Simulation summary

[r2SCAN with HSE06 band edges] barium tetragermanate-type BaSi4O9 (P321), native silicon interstitial, Δμ at the growth limit of lowest defect ΔH_f: formation energy with Fermi level at valence band top (charge +4) = -10.19 eV, formation energy with Fermi level at valence band top (charge +3) = -6.35 eV, formation energy with Fermi level at valence band top (charge +2) = -2.40 eV, formation energy with Fermi level at valence band top (charge +1) = 2.19 eV, formation energy with Fermi level at valence band top (charge 0) = 6.31 eV, formation energy with Fermi level at valence band top (charge -1) = 11.20 eV
[r2SCAN with HSE06 band edges] beta-Ca3Al2N4, substitutional lithium on the calcium site, 4e position (0, 0.1, 0.25), grown under conditions most conducive to this defect: formation energy with Fermi level at valence band top (charge +2) = 1.67 eV, formation energy with Fermi level at valence band top (charge 0) = 1.79 eV, formation energy with Fermi level at valence band top (charge -1) = 2.31 eV
[r2SCAN with HSE06 band edges] open-framework Si (Si24) (Cmcm), nitrogen substitutional, 8f position, fractional coordinates 0, 0.03, 0.09, synthesis conditions most favouring the defect: formation energy with Fermi level at valence band top (charge +1) = 3.04 eV, formation energy with Fermi level at valence band top (charge 0) = 3.69 eV, formation energy with Fermi level at valence band top (charge -1) = 4.38 eV
[r2SCAN+rVV10 with HSE06 band edges] Ag2MgSiTe4 (I-42m), Ag on Mg's site, in the growth that favours it most: formation energy with Fermi level at valence band top (charge 0) = 0.43 eV, formation energy with Fermi level at valence band top (charge -1) = 0.57 eV
[r2SCAN+rVV10 with HSE06 band edges] C14H14N12O6Zn (P-1), N vacancy, site 2i at 0.0 0.1 0.24, in equilibrium with the phases into which the crystal would decompose (remark: further charges may be stable): formation energy with Fermi level at valence band top (charge +1) = 2.29 eV, formation energy with Fermi level at valence band top (charge 0) = 1.36 eV, formation energy with Fermi level at valence band top (charge -1) = 4.17 eV
[r2SCAN with HSE06 band edges] orthorhombic perovskite YGaO3, hydrogen interstitial defect, Δμ at the growth limit of lowest defect ΔH_f: formation energy with Fermi level at valence band top (charge +1) = -1.72 eV, formation energy with Fermi level at valence band top (charge -1) = 7.71 eV
[r2SCAN with HSE06 band edges] Ag3PS4 (Pmn2_1), substitutional fluorine on the sulfur site, 4b site (0.22, 0.66, 0.57), under growth conditions most favorable to the defect: formation energy with Fermi level at valence band top (charge +1) = -0.12 eV, formation energy with Fermi level at valence band top (charge 0) = 2.07 eV, formation energy with Fermi level at valence band top (charge -1) = 3.04 eV
[r2SCAN+rVV10 with HSE06 band edges] Zn4(P2S6)3 (C2/m), hydrogen interstitial defect, Δμ at the growth limit of lowest defect ΔH_f: formation energy with Fermi level at valence band top (charge +1) = -0.06 eV, formation energy with Fermi level at valence band top (charge 0) = 1.70 eV, formation energy with Fermi level at valence band top (charge -1) = 3.15 eV